Calculated properties

With HSE06-D3(BJ)//r²SCAN+rVV10 with a CCSD(T) cluster correction, we obtain for the reaction O-H* + SiMe4 → O-SiMe3* + CH4 (first ligand exchange) on SiO2 (amorphous, OH coverage 4.1 nm⁻²) (lateral cell size 1.45 nm²) (remark: not checked against measurements; one patch of a glass that a learned potential made; the reference surface relaxed to a lower form) an adsorption energy before reaction (negative if bound) of -0.69 eV, a reaction energy (from the separated reactants to the separated products) of -1.61 eV, a reaction energy (from the separated reactants to the adsorbed products, before desorption) of -1.86 eV and a desorption energy of the gaseous product of 0.26 eV. With r²SCAN + T-matrix and Boltzmann transport, we obtain for Ru at a substitutional site (Ru_C) in cubic diamond (C) (net charge: +1, unpaired electrons: 1, free-carrier scattering omitted) (remark: this method missed its lab check on dopants that give free carriers; leaves out scattering by the defect's spin or reorientation; rough, as its electronic state depends on the k-points; sensitive to a small gap between the defect's levels) a lattice thermal conductivity at 300 K (1e17 defects/cm³) of 2310 W/(m K), a lattice thermal conductivity at 300 K (1e18 defects/cm³) of 2140 W/(m K), a lattice thermal conductivity at 300 K (1e19 defects/cm³) of 1440 W/(m K) and a lattice thermal conductivity at 300 K (1e20 defects/cm³) of 471 W/(m K). With DFT-HSE06, we obtain for substitutional Be on the Si site next to substitutional Be on the Si site (Be_Si–Be_Si) in 4H-SiC (space group P63mc, No. 186) (4H polytype, charge -1, spin 1/2, on the hexagonal site of Si and the hexagonal site of Si, about C1 symmetry, nucleus: C with 3 Si at 1.86 to 1.87 Å, with the most spin) an isotropic ¹³C hyperfine coupling a of 56.5 MHz, an axial ¹³C hyperfine coupling b (A∥ = a + 2b) of 48.4 MHz, a net spin on the atom (in its Voronoi cell) of 0.521 electrons, a net s spin on the atom (in its PAW sphere) of 0.017 electrons and a net p spin on the atom (in its PAW sphere) of 0.274 electrons. Calculations on the formation of Nb(CH2)(CH3)2Cl2 and NH3 from Nb(CH3)3Cl2 and NH2 via gas-phase abstraction with PBE0-D3(BJ)//ωB97X-D3(BJ) (remark: the same calculation in ωB97M-V missed its lab check on transition metals' reaction enthalpies; a species has a lower, rearranged form) yield a reaction enthalpy at 298 K of -43.8 kJ/mol. Calculations on the gas-phase insertion SiCl(CH3)3 + SiF2 → CH3SiCl(CH3)SiF2CH3 with PBE0-D3(BJ)//ωB97X-D3(BJ) yield a reaction enthalpy at 298 K of -143.5 kJ/mol. With rev-vdW-DF2, we obtain for the reaction Ir(cod)(Cp)* → Ir(Cp)* + cod* on Ir(211) precovered with 7.7 NH per nm² (1.82 nm² cell, cod: 1,5-cyclooctadiene) (remark: DFT didn't follow the whole path) a Ir-C distance in the transition state (breaking bond) of 2.09 Å, a magnitude of the transition state's imaginary frequency (rigid slab) of 104 cm-1, a net Bader charge on the adsorbate in the transition state of -0.02 e and a zero-point correction to the forward barrier of -0.07 eV. Calculations on gaseous W(vtms)(CO)4⁺ (rearranged, cation of: tetracarbonyl(vinyltrimethylsilane)tungsten) with ωB97M-V//ωB97X-D3(BJ) yield a ground-state spin multiplicity of 2. Calculations on substitutional La on the Zr site next to substitutional Si on the Hf site (La_Zr–Si_Hf) in Hf1 O4 Zr1 (space group Pc, No. 7) (polar orthorhombic phase, Hf and Zr in alternate (001) planes, charge 0, spin 1/2, about C1 symmetry, nucleus: Zr with 7 O at 2.03 to 2.41 Å, 2.05 Å from the atom with the most spin) with DFT-HSE06 (remark: a lower, rearranged state exists; the isotropic part lacks core polarization) yield an axial ⁹¹Zr hyperfine coupling b (A∥ = a + 2b) of -0.61 MHz. Calculations on P-substituted ZnO (P63mc, Zn-site dopant fraction 2.78%, dopant concentration 1.2×10²¹ cm⁻³) (supercell with periodic neutral dopants, lattice constants from r2SCAN for the undoped host, m site, no spin-orbit) with DFT-r2SCAN (remark: not checked against measurements; another form is close in energy, and other methods may prefer it) yield a theoretical mean energy of the impurity band in the gap (above the valence band edge) of 0.50 eV, a theoretical bottom of the impurity band in the gap (above the valence band edge) of 0.26 eV, a theoretical top of the impurity band in the gap (above the valence band edge) of 0.58 eV, a filling of the impurity band in the gap of 100 %, a share on P of the impurity band in the gap of 20 % and a share on P's neighbors of the impurity band in the gap of 55 %. With harmonic transition-state theory on r²SCAN+rVV10//rev-vdW-DF2, we obtain for the reaction Cu(dmap)2* → Cu(dmap)* + dmap* on Al-terminated θ-CuAl2(001) precovered with 2.7 CH3CH(CH2)CH3 per nm² (1.83 nm² cell, dmap: 1-dimethylamino-2-propoxide) (remark: the same calculation in rev-vdW-DF2 missed its lab check on clean surfaces' barriers; the surface itself rearranges; the layer rearranges into a higher form than its reference, and a lower one may exist; the search may have missed a lower arrangement of the layer; may be too fast, as any rise to the separated fragments isn't counted) a log10 of the forward rate constant in s⁻¹ (200 °C) of 11.2, a log10 of the forward rate constant in s⁻¹ (300 °C) of 11.3 and a log10 of the forward rate constant in s⁻¹ (400 °C) of 11.5. With HSE06 on r²SCAN geometries, we obtain for C_As at the As core of the 30° Shockley partial dislocation in Al1 As1 (space group F-43m, No. 216) (Burgers vector 1/6⟨112⟩, line along ⟨110⟩, glide plane (111), core structure: glide set, with its core atoms paired along the line, one defect per 16.1 Å of line) (remark: not checked against measurements) a most stable charge state (at the core, Fermi level at mid-gap) of -1 e and a most stable charge state (in the bulk, Fermi level at mid-gap) of -1 e. With DFT-r2SCAN, we obtain for chlorine interstitial defect in amorphous In-Ga-Zn oxide of metal composition In:Ga:Zn = 5:1:6 (at a site where it rests at charge -1 as a chloride ion, with Cl bonded to Zn at 2.42 Å, Ga at 2.63 Å, Zn at 2.79 Å, In at 2.84 Å, Fermi level at the conduction band minimum, against ½Cl2) (remark: a learned potential made the glass; not checked against measurements; one site in one model) a formation energy (charge -1) of -1.09 eV.